First-principles data

Calculations on the reaction Zr* + 4 F* + 4 SiH4(g) → Zr vacancy + ZrH4(g) + 4 SiH3F(g) at a top Zr atom (originally bonded to 6 F; already out on the surface, 6.4 Å from its lattice site) on surface-fluorinated monoclinic ZrO<sub>2</sub>(-111) (F coverage: 18.0 atoms/nm²) (for a reconstructed variant of the surface, lateral cell area 1.33 nm²) with rev-vdW-DF2//r2SCAN+rVV10 (remark: r2SCAN+rVV10 missed its lab check on which materials etch; the surface has many rebuilt forms, and lower ones may exist; the surface is metastable, as it has a lower form) yield an overall reaction energy per atom removed of 7.17 eV.